| Crystal | System | Functional | Quadrupole coupling eQVzz/h of ²⁷Al [MHz] | Net spin on the atom (in its Voronoi cell) [electrons] |
|---|---|---|---|---|
| 2H-AlN | S dopant on a N site next to a S dopant on a N site, charge -1, spin 1/2, about Cs symmetry, nucleus: Al with 4 N at 1.89 to 1.91 Å, 2.64 Å from the atom with the most spin, mean of 2 alike | DD-PBE0 on HSE06 geometries | 1.34 | 0.113 |
| sapphire (Al₂O₃) | Ga dopant on an Al site next to a La dopant on an Al site, charge +2, spin 1, about C1 symmetry, nucleus: Al with 6 O at 1.78 to 2.24 Å, 6.63 Å from the atom with the most spin | DD-PBE0 on HSE06 geometries | -7.70 | -0.007 |